First-principles data

optB86b-vdW gives a 3-layer stack of GaSe in AbbA BccB CaaC stacking (sites lettered from the bottom, anions in capitals) (remark: not checked against measurements) a mean electrostatic potential at the atomic positions in layer 2 referenced to that in layer 1 (bottom layer counted first) of -14.2 mV and a mean electrostatic potential at the atomic positions in layer 3 referenced to that in layer 2 (bottom layer counted first) of -33.5 mV.